DFT results

With PET-MAD-S 1.6 (machine-learned potential), we obtain for a Cl dopant on a S site in CdZnSSe (P3m1) (sublattice concentration 1/9) a substitution energy E_sub of 0.2 eV.

With DFT-LDA, we obtain for Ga substituting for Si (site 3 of 4) in SnSi4Ge5 (Cm) (1 in 12) (remark: doubtful) a substitution energy E_sub of 0.1 eV.

With DFT (PBEsol), we obtain for a Zn dopant on an Al site in GaAlP2 (P3m1) (sublattice concentration 1/9) a substitution energy E_sub of 1.4 eV.

Calculations on a S dopant on a Se site (next to 2 Mo and 1 W) in NbW2MoSe8 (Pmm2) (sublattice concentration 1/16) with MACE-MPA-0 (machine-learned potential) (remark: doubtful: it includes the strain energy of another functional's geometry) yield a substitution energy E_sub of -0.2 eV.

With BLYP, we obtain for a Se dopant on a P site in cubic gallium(III) phosphide (sublattice concentration 1/16) (remark: doubtful: it includes the strain energy of another functional's geometry) a substitution energy E_sub of 0.9 eV.

Calculations on a Bi dopant on a Sn site in SnSiO4 (C2221) (sublattice concentration 1/4) with DFT (PBEsol) yield a substitution energy E_sub of 2.3 eV.

Calculations on Zn substituting for In (site 2 of 3) in a sheet of In5GaS6 (1 in 15) with DFT (PBEsol) yield a substitution energy E_sub of 1.0 eV.

Calculations on a Cl dopant on an O site (next to 1 Ir and 2 Nb) in Ir2NbVO8 (Pmmm) (sublattice concentration 1/16) with r2SCAN meta-GGA (remark: doubtful: it includes the strain energy of another functional's geometry) yield a substitution energy E_sub of 3.9 eV.

Calculations on Si substituting for As (next to 3 Hf and 6 Ru) in Hf3Ru3As2P (P3) (1 in 6) with DFT (PBE) (remark: doubtful: it includes the strain energy of another functional's geometry) yield a substitution energy E_sub of -0.9 eV.

With DFT (PBEsol), we obtain for a Bi dopant on a Si site in Sn3Si3N8 (P-6) (sublattice concentration 1/6) a substitution energy E_sub of 5.9 eV.

With DFT-LDA, we obtain for Ga substituting for Pb in PbNbO3 (Pm-3m) (1 in 8) (remark: doubtful: it includes the strain energy of another functional's geometry) a substitution energy E_sub of -0.4 eV.

With DFT (PBE), we obtain for W substituting for Nb in MnNbO4 (Cmmm) (1 in 6) (remark: doubtful: it includes the strain energy of another functional's geometry) a substitution energy E_sub of 2.2 eV.

Calculations on a Te dopant on a P site in GaAl2PAs2 (Cm) (sublattice concentration 1/6) with DFT-LDA (remark: doubtful: it includes the strain energy of another functional's geometry) yield a substitution energy E_sub of 1.4 eV.

With DFT (PBEsol), we obtain for S substituting for C (next to 4 Nb and 2 Sc) in Sc2Nb2BC (Cm) (1 in 4) (remark: doubtful: it includes the strain energy of another functional's geometry) a substitution energy E_sub of -1.7 eV.

With MACE-MPA-0 (machine-learned potential), we obtain for a Pb dopant on a Bi site in Au4SnBi (R3) (sublattice concentration 1/4) a substitution energy E_sub of 0.0 eV.

Calculations on Sb substituting for Se in Pt2S2SeTe (P3m1) (1 in 4) with r2SCAN+rVV10 (remark: doubtful: it includes the strain energy of another functional's geometry) yield a substitution energy E_sub of -0.2 eV.

With DFT (PBE), we obtain for an O dopant on a Cl site in B2 cesium chloride (sublattice concentration 1/16) a substitution energy E_sub of 3.3 eV.

Calculations on a Si dopant on a Ga site in Li2GaAlO4 (C2/m) (sublattice concentration 1/4) with DFT (PBEsol) yield a substitution energy E_sub of 0.8 eV.

Calculations on an O dopant on a N site in In3NPAs (P3m1) (sublattice concentration 1/4) with rSCAN (remark: doubtful: it includes the strain energy of another functional's geometry) yield a substitution energy E_sub of -3.0 eV.

Calculations on a Zr dopant on a Ca site in CaBe2Ge2 (P4/nmm) (sublattice concentration 1/8) with DFT (PBE) yield a substitution energy E_sub of 1.0 eV.

Calculations on a Ga dopant on a Si site in tetragonal tungsten disilicide (sublattice concentration 1/18) with DFT (PBEsol) yield a substitution energy E_sub of 0.6 eV.

With r2SCAN meta-GGA, we obtain for a B dopant on a N site (next to 3 Hf and 3 Zr) in HfZr3N4 (P-6m2) (sublattice concentration 1/16) (remark: doubtful) a substitution energy E_sub of 3.2 eV.

Calculations on a P dopant on a C site (site 1 of 2) in silicon carbide (Cmc21) (biaxial ε∥ = +2% on (11-20), doping level 1/16) with PBEsol+D3 (remark: doubtful: it includes the strain energy of another functional's geometry) yield a substitution energy E_sub of 2.2 eV.

Calculations on a Ta dopant on a Sn site (site 1 of 2) in SnPtS4 (P3m1) (sublattice concentration 1/6) with MACE-MPA-0+D3(BJ) (machine-learned potential) yield a substitution energy E_sub of -1.3 eV.